| Formula | Case | Method | Remark | Energy relative to the wurtzite film [meV per formula unit] |
|---|---|---|---|---|
| layered hexagonal AlN co-doped with 16.7 cat% Ca and 16.7 cat% Ti, held flat | epitaxially strained to the (0001) plane of the wurtzite phase at +2% biaxial strain, single Al32Ca8Ti8N48 SQS | DFT (LDA) | not checked against measurements | 164.5 |
| layered hexagonal (held flat) GaN with Ca on 16.7% of the cation sites and Si on 16.7% of the cation sites | clamped to the wurtzite phase's (0001) plane at 0% biaxial strain, one quasi-random Ga32Ca8Si8N48 cell | DFT-r2SCAN | not checked against measurements | 496.4 |
| layered hexagonal AlN co-doped with 16.7 cat% Mg and 16.7 cat% Ti, held flat | epitaxially strained to the (0001) plane of the wurtzite phase at -1% biaxial strain, single Al32Mg8Ti8N48 SQS | HSE06 on r2SCAN+rVV10 geometries | not checked against measurements | 326.4 |
| layered hexagonal (held flat) AlN with Mg on 8.33% of the cation sites and Si on 8.33% of the cation sites | clamped to the wurtzite phase's (0001) plane at +3% biaxial strain, one quasi-random Al40Mg4Si4N48 cell | DFT-r2SCAN | not checked against measurements | 218.3 |